Calculated properties

With DFT (PBEsol), we obtain for AlIn₂NSb₂ [P3m1, No. 156] an elastic modulus C33 of 113.6 GPa, an elastic modulus C44 of 17.94 GPa, an unscreened plasma energy averaged over polarisation directions of 2.251 eV, a basal-plane Drude plasma energy ħω_p of 2.503 eV, a c-axis Drude plasma frequency of 1.633 eV and a direction-averaged ρλ of 53.76 10⁻¹⁶ Ω m². With LDA+U, we obtain for Eu₄SSe₂Te [Cmmm, No. 65] a N(E) within ~0.2 eV of E_F of 0.039 states/eV per atom, a spin polarisation in the vicinity of the Fermi level of 99.18 % and a max. atomic spin moment m_s of 6.737 μB. With MACE-MPA-0+D3(BJ) (machine-learned potential), we obtain for Al₃As₃Ga₂Sb₂ [Imm2, No. 44] (remark: without LO-TO splitting) a maximum zone-center phonon frequency (no LO-TO splitting) of 343 cm⁻¹. With r²SCAN+rVV10, we obtain for Ag₂Al₂GaNiTi₃ [Amm2, No. 38] a theoretical VBM–CBM gap of 0.00 eV. Calculations on BaMo₂O₈Sr [Pm, No. 6] with PBE0 yield an atomic volume of 16.7 Å3/atom. Calculations on Ag2ZnI4 [P-42m] with optB88-vdW (remark: without LO-TO splitting) yield a maximum zone-center phonon frequency (no LO-TO splitting) of 172 cm⁻¹. Calculations on BiNaO₆Sn₂ [Imm2, No. 44] with DFT (r2SCAN) yield a lowest ω_opt(Γ) (< 0 if imaginary) of 13.55 cm⁻¹, a relative permittivity ε_r (electronic contribution, averaged over directions) of 4.702 and a zero-frequency electronic refractive index (directional average) of 2.168. With DFT (PBEsol), we obtain for Ba₄SSe₃ [Pmmm, No. 47] a static k value of 14.4. Calculations on V3TiRh2 [P4mm] with DFT (LDA) yield a theoretical VBM–CBM gap of 0.00 eV. With OFR2, we obtain for BiIrLaO₆ [P312, No. 149] a net magnetization of 0.11 μ_B/atom. Calculations on HfSnSe4 [P2/m] with DFT (r2SCAN) (remark: doubtful: it includes the strain energy of another functional's geometry) yield a ΔH_f of -0.94 eV per atom. With r²SCAN+SOC, we obtain for Mg6Pd2Zn [P-3m1] an atomic volume of 17.8 Å3/atom.